Calculated properties

r2SCAN ΔSCF on r2SCAN+rVV10 geometries predicts that a surface W atom (bonded to H and 10 W, and to Al of the adsorbate; level with the adsorbate-free surface's top heavy atom) beside the adsorbed product of the step AlHMe2 → AlMe2* + H* on clean (110) surface of tungsten (coverage 0.88 per nm²) (remark: its lab check passed, but had no case like this; the product may have lower forms) has a binding energy of the W 4f7/2 photoemission line (zero at the Fermi level, calibrated using one measured line) of 31.25 eV, a ΔBE(W 4f7/2) vs. the substrate peak of -0.14 eV, a W 4f7/2 BE shift from the substrate line (initial-state part only) of 0.06 eV and a final-state contribution to the W 4f7/2 core-level shift relative to the substrate peak of -0.20 eV.